* HfCp2Me2 adsorbed on W(110), with half a layer of O in threefold hollows (2×1), coverage 0.88 per nm², intact: rev-vdW-DF2 (remark: at best metastable, as a reacted form is lower in r2SCAN+rVV10) shortest bond from adsorbate C to surface W 2.33 Å